Within r²SCAN ΔSCF on r²SCAN+rVV10 geometries, a Br atom (bonded to Ti, and to Al of the surface; Br-Ti 2.77 Å, Br-surface Al 2.39 Å; one of 2 alike) of intact adsorbed TiBr4 on bare, unpassivated (0001) surface of the α polymorph of Al₂O₃ (coverage 0.73 × 10¹⁴ cm⁻²) (remark: not checked against measurements; partly dissociated, with a bond stretched by over 18%) is found to have a Br 3d5/2 binding energy shift relative to Br bonded to Ti in gas-phase TiBr₄ of -1.70 eV, a Br 3d5/2 binding-energy shift excluding final-state relaxation, relative to Br bound to Ti in gaseous TiBr₄ of -0.94 eV and a final-state contribution to the Br 3d5/2 core-level shift relative to Br bonded to Ti in gas-phase TiBr₄ of -0.76 eV.
Within r²SCAN ΔSCF on r²SCAN+rVV10 geometries, a Br atom (bonded to Si, and to Ir of the surface; one of 3 alike) of intact adsorbed SiBr4 on bare Ir(111) slab (coverage 0.98 × 10¹⁴ cm⁻²) (remark: not checked against measurements; at best metastable, as a reacted form is lower) is found to have a Br 3d5/2 binding energy shift relative to Br bonded to Si in gas-phase SiBr₄ (work function of the adsorbate-free surface added) of -2.27 eV, a Br 3d5/2 BE shift, initial-state part (adsorbate-free surface WF added, reference: Br bonded to Si in gas-phase SiBr₄) of 0.67 eV and a Br 3d5/2 BE shift due to final-state effects, referenced to Br bound to Si in SiBr₄ vapor (WF of the adsorbate-free surface added to the BE) of -2.94 eV.
A Br atom (bonded to 2 Hf of the surface) of reacted Br2 (split into Br (on Hf) and Br (on O)) on pristine (1̄11) facet of m-HfO₂ (coverage 0.76 × 10¹⁴ cm⁻²) was studied in HSE06 ΔSCF on r²SCAN+rVV10 geometries (remark: not checked against measurements; other products may be lower), where its Br 3d5/2 BE shift (reference: Br attached to Br in Br₂ vapor) equals -3.73 eV.